TASK predicts that an O dangling bond (backed by one Si) with added CH3 near the interface of SiO2 on the polar faces of 4H-SiC (3.3 Å into the amorphous SiO2 from interface 1, the Si face, (0001), of 4H-SiC against SiO2) (remark: one site in one model; one charge is only metastable; a lower structure may be missing; the carrier is trapped on other atoms nearby; the same calculation in HSE06 missed its lab check) has a Fermi level above the 4H-SiC VBM at which charge states +1 and 0 have equal formation energy of -0.14 eV.